DFT results

[harmonic transition-state theory on RPBE//rev-vdW-DF2] splitting of surface-bound AlH2(acac) into AlH2 and acac adsorbates on the RuAl(110) surface terminated by aluminum and ruthenium, acac: acetylacetonate (remark: only an estimate, as no saddle converged): base-10 logarithm of the forward reaction rate constant in s⁻¹ at 200 °C = -27.3, base-10 logarithm of the forward reaction rate constant in s⁻¹ at 300 °C = -20.7, base-10 logarithm of the forward reaction rate constant in s⁻¹ at 400 °C = -16.1, log10(k_rev/s⁻¹) at 300 °C, per site at unit coverages = -0.9, reactive sticking coefficient at 300 °C (log10) = -13.8
[r²SCAN] amorphous 1:1:4 indium-gallium-zinc oxide, O atom (bonded to 1 In, 1 Ga and 2 Zn; 2.95 Å from the defect) at an O vacancy holding one H (charge +1; as H on metal; the missing O was bonded to 1 In, 1 Ga and 2 Zn; nearest metals Ga at 1.8 Å, Zn at 2.0 Å, In at 2.5 Å, Zn at 2.6 Å and Ga at 3.2 Å) (remark: such values missed their lab check; a learned potential made the glass): NQCC C_Q for ¹⁷O = -2.58 MHz, electric field gradient asymmetry parameter = 0.57